Simulation summary

formula & system & functional & remark & result \\
\hline
clean ruthenium (0001) surface & inhibitor layer of pivalic acid (bound by tBuCOOH → C5H9O2* + ½ H2), lateral cell area: 1.57 nm² & optB88-vdW//r²SCAN+rVV10 & r2SCAN+rVV10 missed its lab check on layers' densities and losses & coverage at saturation, defined by site exhaustion or by further molecules gaining over 1.3 eV less than the first 3.8 molecules per nm² \\
bare amorphous HfO$_{2}$ surface & inhibitor layer of butanethiol (bound by BuSH → C4H9S* + H*), lateral cell area: 1.19 nm² & r²SCAN+rVV10 & this method missed its lab check on layers' densities and losses; one more molecule would fit; one patch of a glass that a learned potential made & coverage at saturation, defined by site exhaustion or by further molecules gaining over 0.5 eV less than the first 0.8 molecules per nm² \\
SiOCH model surface of methylated a-SiO$_{2}$ (2.8 Si-CH$_{3}$/nm², 1.4 OH/nm²) & inhibitor layer of (tert-butyl)(dimethylamino)dimethylsilane (bound by SiMe2(tBu)(NMe2) + H* → SiC6H15* + C2H7N), lateral cell area: 1.45 nm² & ωB97M-V//r²SCAN+rVV10 & r2SCAN+rVV10 missed its lab check on layers' densities and losses; one more molecule would fit; one patch of a glass that a learned potential made; the slab may have a lower form & coverage at saturation, defined by site exhaustion or by further molecules gaining over 0.6 eV less than the first 0.7 molecules per nm² \\
non-crystalline Al$_{2}$O$_{3}$ with 7.2 surface OH groups per square nanometer & inhibitor layer of (3-aminopropyl)triethoxysilane (bound by APTES + OH* → SiC9H22NO3* + H2O), lateral cell area: 1.11 nm² & optB88-vdW//r²SCAN+rVV10 & r2SCAN+rVV10 missed its lab check on layers' densities and losses; another form of the layer is likelier; one patch of a glass that a learned potential made; some protons have moved; the full layer is unfavourable at 200 °C and 100 Pa; the slab has a lower form & coverage at saturation, defined by site exhaustion or by further molecules gaining over 0.8 eV less than the first 2.7 molecules per nm² \\